DFT results

We ran DFT-r2SCAN on Ge2SCl2 (space group Cmcm) and found that its net magnetic moment μ is 0.00 μB/atom.
We ran strained cells' stresses (r2SCAN+rVV10) on LuSI (space group R-3m) (temperature: 300, carriers: holes, doping: 19) and found that its longitudinal elastic constant supplied to AMSET is 43 GPa.
When cubic perovskite BaNbO$_3$ (space group Pm-3m) is calculated with isotropic Eliashberg theory in PBEsol, the isotropic Eliashberg T$_c$ is 0.0 K.
We ran Boltzmann equation in r2SCAN on Li$_{12}$ScF$_{15}$ (space group C2/m) (temperature: 300) and found that its mean phonon thermal conductivity at 300 K calculated with the r2SCAN functional is 3.55 W/mK, its lattice contribution to the thermal conductivity along the least conducting axis at 300 K, calculated by solving the BTE with the r²SCAN functional is 3.31 W/mK, its lattice thermal conductivity anisotropy ratio κ$_{max}$/κ$_{min}$ at 300 K (BTE, r2SCAN) is 1.19, its r2SCAN average phonon linewidth-to-frequency ratio at 300 K is 5.5 % and its off-diagonal fraction κ$_{OD}$/κ$_L$ at 300 K (BTE, r2SCAN) is 32 %.
When antiperovskite Ca$_3$BiN (element: N, at: R) is calculated with PBEsol, harmonic, the softest optical mode frequency at q = 0 in GGA-PBEsol (negative if unstable) is 103 1/cm, the ω$_{max}$(Γ) (PBEsol, no NAC) is 300 1/cm, the lowest phonon frequency at cell-doubling q-points (PBEsol, negative if imaginary) is 65 1/cm, the most negative phonon frequency (PBEsol, 0 if no imaginary modes) is 0 1/cm, the PBEsol highest phonon frequency ω$_{max}$ is 450 1/cm and the mean vibrational frequency calculated with the PBEsol functional is 193 1/cm.
When YbF$_2$ (space group P-62m) is calculated with DFT-r2SCAN, the net magnetic moment μ is 0.00 μB/atom.
When Li3NiMoO5 (space group P-1) is calculated with r2SCAN+U, the largest atomic magnetic moment is 1.66 μ_B, the saturation magnetisation μ_0M_s is 0.00 T and the energy of the lowest non-ferromagnetic order relative to the ferromagnetic state is -8 meV per magnetic atom.
When LaRe4Ge2 (space group Cmmm) is calculated with DFT-r2SCAN, the net magnetic moment μ is 0.00 μB/atom.